First-principles data

FeHI in P63/mmc was studied in DFT (r2SCAN) (remark: not the ground state), where its DOS within ~0.2 eV of EF equals 1.173 states/eV per atom, its spin polarization near the Fermi level equals -75.21 % and its highest spin magnetic moment among all atomic sites equals 3.154 μ_B.
intermetallic TaRu2Ag in Fm-3m, cubic (at a pressure of 15 GPa) was studied in DFT (PBE), where its DOS within ~0.2 eV of EF equals 1.281 states/eV per atom and its ⟨vF⟩ equals 3.094 10⁵ m/s.